Within optB88-vdW, CaY2Pt2Au (I4mm, no. 107) (remark: doubtful: it includes the strain energy of another functional's geometry) is found to have a ΔE_mix vs. P4/mmm CaY2Au3 and P4/mmm CaY2Pt3 of 4.266 meV/atom.
Within optB88-vdW, Ca2Y4Pt5Au (I4/mmm) (remark: doubtful: it includes the strain energy of another functional's geometry) is found to have a ΔE_mix vs. P4/mmm CaY2Au3 and P4/mmm CaY2Pt3 of 7.947 meV/atom.